First-principles data

[HSE06] Cu2SiSe2.25S0.75 [Cc], random alloy: bandgap to the lowest conduction state at the zone-edge wave vector (0, 1, 0) = 1.91 eV